Computed values

r2SCAN+SOC gives trigonal AlGa₂Pt₂ [P3̄m1] (remark: doubtful: it includes the strain energy of another functional's geometry) a formation energy from the elements of -0.8 eV/atom.

DFT (LDA) gives a neutral Te vacancy (next to 1 Mg and 3 Zn) in MgZnTe2 [Pnma] (32-atom cell, from the pure elements) (remark: doubtful: it includes the strain energy of another functional's geometry) a formation enthalpy of 3.4 eV.

DFT-PBEsol gives the (11-20) surface of CsKCd2Sb2 [P-3m1] (7.2 Å film) a CBM depth below vacuum of 3.3 eV.

optB88-vdW predicts that a L12 Rh₃Sc(111) slab (6.7 Å thick) has a DOS within ~0.2 eV of E_F of 1.239 states/eV per atom.

MACE-MPA-0 (machine-learned potential) gives cubic Al₃GaMn₄Nb₄Ru₄ [P4̄3m] a volume per atom of 14 A^3/atom.

PET-OMat-S (machine-learned potential) gives a neutral scandium antisite on the yttrium site in YSAG (yttrium scandium aluminium garnet) (relative to the pure elements, supercell of 80 atoms) a formation enthalpy of 1.1 eV.

DFT-PBEsol gives monoclinic AgAuK₂SSe [Cm] a bulk modulus B_0 of 36 GPa.

BEEF-vdW predicts that triclinic MgPd₈Pt₂ [P1̄] has a DOS within ~0.4 eV of E_F of 1.300 states/eV per atom.